Q: What does PET-OMat-S (machine-learned potential) give for Li2La2Si2Ge (Cmc2_1)?
A: The volume is 21.3 Å³/atom.

Task: estimate the PW91 result for sodium bismuth titanate (P4mm) (+1% isotropic strain within the (001) plane).
Answer: volume 12.8 Å³/atom

Task: estimate the SevenNet-0 (machine-learned potential) result for Ga4AlAs5 (Imm2) (under uniaxial strain of -1.5% in the [100] direction).
Answer: volume 23.6 Å³/atom

Task: estimate the PBE result for TiVSi2 (Cmmm).
Answer: volume 13.9 Å³/atom

Task: estimate the MACE-MPA-0 (machine-learned potential) result for Al5InGa2Sb2As6 (Pm) (under uniaxial strain of +1% in the [010] direction).
Answer: volume 25.7 Å³/atom

Task: estimate the PBE result for Sn2GeSiTe8 (Pmmm).
Answer: volume 33.5 Å³/atom

Q: What does PET-OMat-S (machine-learned potential) give for ScCo3P2 (P6/mmm)?
A: The volume is 12.5 Å³/atom.

Task: estimate the PBE result for PtIrAlAs (Pmn2_1).
Answer: volume 16.2 Å³/atom